Computed values

Q: What does DFT (LDA) give for orthorhombic ordered InCl0.5I0.5 (Amm2, No. 38)?
A: The hole conductivity effective mass (directional harmonic mean) is 0.216 m_e.

Q: What does DFT (LDA) give for thortveitite (scandium pyrosilicate) (+1% biaxial strain in the (001) plane) (remark: doubtful)?
A: The hole conductivity effective mass (directional harmonic mean) is 3.005 m_e.

Q: What does DFT-PBE give for trigonal YAlN2 (P3m1, No. 156)?
A: The hole conductivity effective mass (directional harmonic mean) is 1.653 m_e.

Task: estimate the DFT-r2SCAN result for orthorhombic Sr2BiTaO6 (Pmm2, No. 25) (at 4 GPa) (remark: doubtful).
Answer: hole conductivity effective mass (directional harmonic mean) 1.171 m_e

Task: estimate the DFT-r2SCAN result for tetragonal In2Ga2Al3Sb7 (I-4m2, No. 119).
Answer: hole conductivity effective mass (directional harmonic mean) 0.116 m_e

Task: estimate the DFT-r2SCAN result for a sheet of PbCl2.
Answer: hole conductivity effective mass (directional harmonic mean) 1.807 m_e and average two-dimensional elastic modulus E2D 16.41 N/m

Q: What does SCAN give for α-caustic soda (+4.5% biaxial strain in the (001) plane)?
A: The hole conductivity effective mass (directional harmonic mean) is 1.497 m_e.

Task: estimate the DFT-PBEsol result for rhombohedral ordered Ga0.5Al0.5N (R-3m, No. 166) (at 12 GPa) (remark: doubtful).
Answer: hole conductivity effective mass (directional harmonic mean) 0.858 m_e

Task: estimate the SCAN result for La4Zr3O12 (R-3) (-1% biaxial strain in the (0001) plane) (remark: doubtful).
Answer: hole conductivity effective mass (directional harmonic mean) 1.248 m_e

Q: What does DFT-PBEsol give for monoclinic LaLuY2O6 (Pm, No. 6) (-2% uniaxial strain along [010]) (remark: doubtful)?
A: The hole conductivity effective mass (directional harmonic mean) is 1.092 m_e.

Q: What does GLLB-SC give for GaAlAs2 (P3m1)?
A: The hole conductivity effective mass (directional harmonic mean) is 0.206 m_e.

Q: What does LAK give for rhombohedral LaYAl2O6 (R32, No. 155) (-1.5% biaxial strain in the (0001) plane, other dimensions held)?
A: The hole conductivity effective mass (directional harmonic mean) is 1.689 m_e, the total energy per atom referenced to zero strain is 8.774 meV atom⁻¹ and the ⟨σ∥⟩ (tension positive) is -8.465 GPa.

Q: What does mBJ give for ScPb2TaO6 (Pmm2) (-3% uniaxial strain along [100], other dimensions held)?
A: The hole conductivity effective mass (directional harmonic mean) is 0.598 m_e.

Q: What does GLLB-SC give for half-Heusler TaFeSb (+1% biaxial strain in the (001) plane, other dimensions held)?
A: The hole conductivity effective mass (directional harmonic mean) is 0.952 m_e.

Q: What does PW91 give for orthorhombic Sn9Pb3O16 (C222, No. 21) (remark: doubtful: the gap is so narrow that the bands may be inverted)?
A: The hole conductivity effective mass (directional harmonic mean) is 0.936 m_e.

Task: estimate the DFT-PBE result for BeSO4 (I-4) (remark: doubtful).
Answer: hole conductivity effective mass (directional harmonic mean) 4.866 m_e